| compound | case | functional | remark | adsorption energy prior to reaction (negative values indicate binding) [eV] | energy of reaction ΔE_r (reactants and products both separated) [eV] | overall reaction energy at the most favourable site found (isolated reactants → isolated products) [eV] | pre-desorption reaction energy E_rxn (vs. separated reactants) [eV] | ΔE_des (gaseous product) [eV] |
|---|---|---|---|---|---|---|---|---|
| α-cristobalite SiO2(101) with a single-silanol density of 4.9 nm⁻² | reaction O-Si(SiCl3)Cl2* + Me2NNH2 → O-Si(SiCl3)Cl(NHNMe2)* + HCl (co-reactant's ligand exchange; following O-H* + Si2Cl6 → O-Si(SiCl3)Cl2* + HCl; the grafted Si is bonded to one O of the surface; SiCl3 = trichlorosilyl), in-plane supercell area of 1.63 nm² | RPBE//r2SCAN+rVV10 | not checked against measurements | 0.03 | 0.33 | 0.32 | 0.29 | 0.04 |